Calculated properties

Compound & Symmetry & Case & Method & Remark & Surface formation energy [J/m2] \\
\hline
RbScTe2 & P63/mmc & (11-20) surface, 10.6 Å film & MACE-MPA-0+D3(BJ) (machine-learned potential) & - & 0.58 \\
Hf₃TaNi₂ (110) & Fmm2, orthorhombic & thickness t = 4.4 Å & hybrid DFT (HSE06) & doubtful: it includes the strain energy of another functional's geometry & 2.10 \\
LiBaGaP2 & C2/m & (100) surface, 5.4 Å film & r2SCAN+D3(BJ)-ATM & doubtful: it includes the strain energy of another functional's geometry & 1.06 \\
CoCuInBi & Pmc21 & (010) surface, 11.0 Å film & vdW-DF2 & doubtful: it includes the strain energy of another functional's geometry & 0.13 \\
ZnSnAsSb (010) & Cc, monoclinic & thickness t = 4.3 Å & DFT (PBEsol) & - & 0.49 \\
ZrPtCuAl (110) & F4̄3m, cubic & thickness t = 4.5 Å & EAM (force field) & - & 1.69 \\
CuInS₂ (copper indium disulfide) & Pnma, orthorhombic & (010)-oriented surface, thickness t = 9.5 Å & hybrid DFT (HSE06) & - & 0.37 \\
Sc4CoCu3 & P4/mmm & (110) surface, 11.2 Å film & DFT (PBEsol) & - & 1.46 \\
RaAgPoF (100) & P4/nmm, tetragonal & thickness t = 7.0 Å & DFT (r2SCAN) & - & 0.42 \\
ScCuIn (101̄0) & P6̄2m, hexagonal & thickness t = 6.3 Å & hybrid DFT (HSE06) & doubtful: it includes the strain energy of another functional's geometry & 1.53 \\
YbVO3 & Pnma & (001) surface, 10.3 Å film & hybrid DFT (HSE06) & doubtful: it includes the strain energy of another functional's geometry & 3.71 \\
Hf2RuSi2 & C2/m & (010) surface, 8.0 Å film & optB88-vdW & doubtful: it includes the strain energy of another functional's geometry & 2.50 \\